Calculated properties

We ran transition-state theory on optB88-vdW//r²SCAN+rVV10 on trimethoxy(propyl)silane adsorbed on amorphous Si3N4 with 4.3 NH2 and 4.3 NH per nm² (1.16 nm² cell, gas at 10 Pa) (remark: not checked against measurements; one patch of a glass that a learned potential made; the slab has a lower form) and found that its log10 of the equilibrium fractional coverage by the intact molecule, ignoring reactions (250 °C) is -5.8.

We ran HSE on Ti on Hf's site in HfZrO4 (Pc) (polar orthorhombic phase, Hf and Zr in alternate (001) planes, charge +1, spin 1/2, about C1 symmetry, nucleus: Zr with 7 O at 2.03 to 2.29 Å, 2.29 Å from the atom with the most spin) (remark: hardly checked against measurements for such a metal; a lower, rearranged state exists; the isotropic part is numerically unsure by about 3 MHz; the isotropic part lacks core polarization) and found that its isotropic ⁹¹Zr hyperfine coupling a is 4.19 MHz.

When W(CO)6/AlN(0001) with NH2 and NH3 on the top-layer Al atoms in a 3:1 ratio (undissociated, 1.00 molecules/nm²) is calculated with ωB97M-V//r²SCAN+rVV10 (remark: not checked against measurements; the slab has an unscreened polarization field), the adsorption energy (negative if bound) is -0.55 eV.

We ran PBE0-D3(BJ)//ωB97X-D3(BJ) on gaseous H2CN (name: methaniminyl radical) (remark: this method's mean absolute error is over its lab check's limit) and found that its adiabatic electron affinity is 0.41 eV.

We ran r²SCAN+rVV10 on Cu_3 on clean monoclinic ZrO2(-111) (lowest total energy among the structures sampled, no cluster-surface reaction) (remark: this method missed its lab check) and found that its binding energy per atom against isolated adatoms (positive if bound) is 0.86 eV, its energy to detach one atom as an isolated adatom is 0.89 eV, its energy per atom relative to the bulk metal is 1.65 eV and its binding energy per atom against free atoms (positive if bound) is 2.49 eV.

We ran ωB97M-V//ωB97X-D3(BJ) on the gas-phase dissociative electron attachment e⁻ + AlMe2(iPr) → AlMe(iPr) + CH3⁻ (remark: not checked against measurements) and found that its thermochemical threshold energy at 0 K is 3.57 eV.

We ran PBE0-D3(BJ)//ωB97X-D3(BJ) on neutral loss of SiCl3 on electron ionization of gas-phase CH2(SiCl3)2 (giving rearranged SiCl3CH2⁺ + 2e⁻) (parent molecule: bis(trichlorosilyl)methane) (remark: not checked against measurements) and found that its thermochemical threshold energy at 0 K is 12.40 eV.

When gaseous HfF3(NMe2) (name: (dimethylamido)trifluorohafnium) is calculated with ωB97X-D3(BJ), the Hf-F distance (center to ligand) is 1.923 Å, the Hf-N distance is 2.001 Å, the smallest F-Hf-F angle is 108 degrees, the largest F-Hf-F angle is 113 degrees and the F-Hf-N angle is 108 degrees.

We ran r²SCAN+rVV10 on wurtzite ZnO doped with 50% Mg on the cation sites, with the dopants aligned in continuous columns along the c axis (unstressed, Zn24Mg24O48 simulation cell, collective (uniform) polarization switching through a layered hexagonal intermediate structure) and found that its volume per cation site (at the transition state) is 22.71 Å³, its c/a ratio (at the transition state) is 1.362 and its theoretical band gap (at the transition state) is 2.48 eV.

When interstitial Co in monoclinic HfO2 (P21/c) (charge +3, spin 1, about Ci symmetry, nucleus: O with 3 Hf at 2.07 to 2.08 Å, 3.64 Å from the atom with the most spin, mean of 2 alike) is calculated with r²SCAN on HSE06 geometries, the quadrupole coupling eQVzz/h of ¹⁷O is -0.64 MHz and the net spin on the atom (in its Voronoi cell) is 0.007 electrons.

When the reaction CpH* → (Cp)* + H* on Mo(111) is calculated with r²SCAN+rVV10//rev-vdW-DF2 (remark: not checked against measurements), the reaction energy (each species adsorbed separately) is -0.70 eV.

We ran PBE0-D3(BJ)//ωB97X-D3(BJ) on gaseous TiFCl2 (name: dichlorofluorotitanium) (remark: not checked against measurements) and found that its adiabatic ionization energy is 9.12 eV, its vertical electron affinity is 1.42 eV, its adiabatic electron affinity is 1.75 eV and its anion vertical detachment energy is 2.22 eV.

When a Zn atom (bonded to 5 O at 1.95 to 2.36 Å) in amorphous In-Ga-Zn oxide (In:Ga:Zn = 2:1:2) (defect-free, quenched sample 3) is calculated with r²SCAN (remark: such values missed their lab check; a learned potential made the glass; the sign means little, as η is near 1), the quadrupole coupling C_Q of ⁶⁷Zn is 20.6 MHz and the field-gradient asymmetry η is 0.99.

When a C3≡Si• dangling bond near the SiO2/4H-SiC polar-face interfaces, model 2 (0.7 Å into the 4H-SiC from interface 1, the Si face, (0001), of 4H-SiC against SiO2, total charge 0, reaction: Si• + H2 → Si-H + H) is calculated with r²SCAN+rVV10 + transition-state theory with a kT/h prefactor (remark: one path at one site in one model; the same calculation in HSE06 missed its lab check), the log10 of the zero-point-corrected forward rate per second (at 125 °C) is 7.6 and the log10 of the zero-point-corrected forward rate per second (at 400 °C) is 10.0.

When tetragonal P42/nmc ZrO2 with La substituting 6.25% of the cation sites and charge-compensating vacancies on 1.56% of the O sites (fully relaxed Zr30La2O63 supercell, one special quasi-random structure) is calculated with r²SCAN+rVV10 (remark: this method missed its lab check), the mean static permittivity (at fixed strain) is 57.6, the lowest principal static permittivity (at fixed strain) is 21.0, the middle principal static permittivity (at fixed strain) is 60.0 and the highest principal static permittivity (at fixed strain) is 91.6.

When orthorhombic Y2Ni3Si5 (Ibam, no. 72) (r2SCAN cell and atomic positions, with b > a > c) is calculated with LAK + Boltzmann transport with a constant mean free path (remark: the same calculation in r2SCAN missed its lab check), the ordinary weak-field Hall coefficient at 295 K (negative if electron-like) (field along a) is 5.75 ×10⁻¹⁰ m³/C, the ordinary weak-field Hall coefficient at 295 K (negative if electron-like) (field along b) is 9.52 ×10⁻¹⁰ m³/C, the ordinary weak-field Hall coefficient at 295 K (negative if electron-like) (field along c) is 11.5 ×10⁻¹⁰ m³/C and the ordinary weak-field Hall coefficient at 295 K (negative if electron-like) (averaged over directions) is 8.92 ×10⁻¹⁰ m³/C.

We ran TASK on interstitial H near the interface of amorphous HfO2 on amorphous Al2O3 (4.5 Å into the amorphous HfO2 from interface 2, bonded to 1 O at charge +1, bonded to 2 Hf at charge -1) (remark: one site in one model; shallow levels aren't counted) and found that its stable charge with the Fermi level at the VBM of amorphous HfO2 is 1 e and its stable charge with the Fermi level at the CBM of amorphous HfO2 is -1 e.

When the Ne + V system (two neutral atoms in free space) (lowest-energy state found, zero impact parameter, as a function of c.m. collision energy) is calculated with scalar-relativistic PBE0 (remark: not checked against measurements), the distance of closest approach (at 1000 eV) is 0.4001 Å and the distance of closest approach (at 3000 eV) is 0.2473 Å.

We ran BEEF-vdW on rescaled rev-vdW-DF2 geometries on a single B-for-Si substitution 3.1 Å beneath the terminating Ni layer of δ-Ni2Si(100) (lattice parameters b < a < c) (remark: the same calculation in rev-vdW-DF2 missed its lab check on pure metals; the clean slab may be magnetic) and found that its substitution energy (B taken from gaseous BH3 minus 3/2 H2, Si returned to solid Si) is 0.46 eV.

We ran r²SCAN+rVV10 on CO2 adsorbed on bare Rh(111) (coverage 1.01 per nm², intact) (remark: this method missed its lab check) and found that its adsorption energy (negative if bound) is -0.33 eV.

We ran HSE06 + Boltzmann transport with a constant mean free path on HfSiSe (P4/nmm) (r2SCAN structure) (remark: the same calculation in r2SCAN missed its lab check; so anisotropic that a polycrystal's value can lie far from the mean) and found that its ordinary weak-field Hall coefficient at 295 K (negative if electron-like) (field along a) is -28.2 ×10⁻¹⁰ m³/C, its ordinary weak-field Hall coefficient at 295 K (negative if electron-like) (field along c) is 1.62 ×10⁻¹⁰ m³/C and its ordinary weak-field Hall coefficient at 295 K (negative if electron-like) (averaged over directions) is -18.3 ×10⁻¹⁰ m³/C.

When electron-impact dissociative attachment of Si(SiH3)F gas forming Si(SiH3) and F⁻ is calculated with ωB97M-V//ωB97X-D3(BJ) (remark: not checked against measurements), the thermochemical threshold energy at 0 K is 2.70 eV.

We ran HSE06 on r²SCAN geometries on an O atom (neighbours Zn at 1.92 Å (which has 4 O), Zn at 1.95 Å (4 O), In at 2.15 Å (6 O), Ga at 2.19 Å (5 O); 3.09 Å from the defect) at an O vacancy holding one H (charge +1; as H on metal; the missing O was bonded to 1 Ga and 2 Zn; nearest metals Ga at 1.9 Å, Zn at 2.0 Å, Zn at 2.8 Å, Zn at 3.0 Å and Zn at 3.3 Å) in amorphous In-Ga-Zn-O (In:Ga:Zn = 2:1:1) (remark: such values missed their lab check; a learned potential made the glass) and found that its quadrupole coupling C_Q of ¹⁷O is 2.13 MHz and its field-gradient asymmetry η is 0.72.

When an In atom (bonded to 6 O at 2.12 to 2.50 Å) in amorphous In-Ga-Zn-O (In:Ga:Zn = 1:1:2) (undefected host, quenched structure no. 4) is calculated with HSE06 on r²SCAN geometries (remark: such values missed their lab check, which had only other elements; a learned potential made the glass), the quadrupole coupling C_Q of ¹¹⁵In is 150 MHz.

We ran scalar-relativistic ωB97M-V on the Al + K system (two neutral atoms in free space) (for the lowest-energy unrestricted determinant found) (remark: unlike r2SCAN's) and found that its net number of unpaired spins (0.15 Å apart) is 0.00, its net number of unpaired spins (0.5 Å apart) is 2, its net number of unpaired spins (0.6 Å apart) is 2, its net number of unpaired spins (0.7 Å apart) is 2 and its net number of unpaired spins (0.8 Å apart) is 2.

When the Zn + Xe system (two neutral atoms in free space) (zinc projectile, xenon target at rest, energies in the laboratory system, classical scattering by the repulsive branch of the lowest state identified) is calculated with scalar-relativistic r²SCAN (remark: not checked against measurements), the nuclear stopping cross section (at 150 eV) is 309 eV Å², the nuclear stopping cross section (at 449 eV) is 580 eV Å², the nuclear stopping cross section (at 1498 eV) is 1080 eV Å² and the nuclear stopping cross section (at 4494 eV) is 1710 eV Å².

When the band of the bend of OH bonded to Si (mixed with the motion of the slab's own bonds; Si-O stretch of OH bonded to Si; 4 modes per cell) at the reacting site before the step O-H* + HfCp(NMe2)3 → O-Hf(C5H5)(NMe2)2* + HNMe2 on α-cristobalite SiO2(101) with a single-silanol density of 4.9 nm⁻² (cell area 1.6 nm²) is calculated with r²SCAN+rVV10 (remark: such values missed their lab check in r2SCAN+rVV10), the harmonic wavenumber (intensity-weighted mean) is 972 cm-1 and the harmonic wavenumber with D in place of H is 761 cm-1.

When an O atom (bonded to 3 In and 1 Ga; to 2 In and 1 Ga without the defect; 2.65 Å from the defect) at interstitial H (charge -1; as H on metal; nearest metals Ga at 1.6 Å, In at 2.7 Å, Ga at 2.7 Å, Ga at 2.9 Å and Zn at 2.9 Å) in low-density amorphous InGaZnO4 (5.24 g/cm³) is calculated with LAK on r²SCAN geometries (remark: such values missed their lab check; a learned potential made the glass; usually not the lowest form at this charge), the quadrupole coupling C_Q of ¹⁷O is 2.57 MHz.

When the formation of CH3C(CH2)NH2* and C* from CH3C(C)(CH2)NH2* on the Mo/N-terminated (001) facet of β-phase Mo2N is calculated with harmonic transition-state theory on rev-vdW-DF2 (remark: this method missed its lab check on barriers), the log10 of the forward rate constant in s⁻¹ (200 °C) is 5.9, the log10 of the forward rate constant in s⁻¹ (300 °C) is 7.2, the log10 of the forward rate constant in s⁻¹ (400 °C) is 8.2 and the log10 of the backward rate constant in s⁻¹ (300 °C, per site at unit coverages) is 1.7.

When the gas-phase reaction SiHMe(OEt)2 + HF → SiMeF(OEt)2 + H2 is calculated with CCSD(T)//PBE0-D3(BJ), the reaction enthalpy at 298 K is -153.8 kJ/mol.

When an intermediate complex in the ligand exchange TiI4 + AlCl3 → TiClI3 + AlCl2I in the gas phase (S = 0, new bonds formed and old bonds not yet broken) is calculated with ωB97X-D3(BJ), the Al-I distance (bond that the reaction forms) is 2.57 Å and the Al-I Mayer bond order (bond that the reaction forms) is 0.72.

When Y,Gd-codoped t-Hf0.5Zr0.5O2 (P42/nmc) with 6.25% Y and 6.25% Gd on the cation sublattice and 3.12% of O sites vacant for charge compensation (fully relaxed Hf14Zr14Y2Gd2O62 supercell, one special quasi-random structure) is calculated with HSE (remark: not checked against measurements; the tetragonal cell is distorted, and is tetragonal only on average; nearer to cubic than to tetragonal), the shortest edge of the pseudocubic cell is 5.124 Å, the middle edge of the pseudocubic cell is 5.135 Å and the longest edge of the pseudocubic cell is 5.137 Å.